DFT results

RPBE//PBE0-D3(BJ) gives the gas-phase reaction Al(CH3CH(CH3)O)I2 → Al(CH3)I2 + CH3CHO (remark: the same calculation in ωB97M-V missed its lab check on main-group barriers) an activation enthalpy of an individual reaction step at 298 K of 133.8 kJ mol⁻¹.